Computed values

TiC on 2.2 nm HfO2 and 0.5 nm SiO2, oxygen plane with 1 C and 2 N, second plane with 1 vacant | PBE | threshold voltage: -0.245 V | common logarithm of the gate leakage current per unit area: -2.09 A/cm² | channel charge per unit area: 17.1 10¹²/cm² | EWF: 3.96 eV | ideal work of separation: 7.34 J m-2